Simulation summary

alpha-PbO was studied in rev-vdW-DF2, where its calculated density equals 9.046 g cm⁻³, its mean nearest-neighbour distance equals 2.341 angstrom, its cell length a equals 4.033 angstrom and its average of the 4 shortest interatomic distances from the Pb site equals 2.341 angstrom. Experiment gives it a density of 9.35 g/cm³ (litharge (tetragonal)) and a = 3.976, c = 5.025 Å (tetragonal).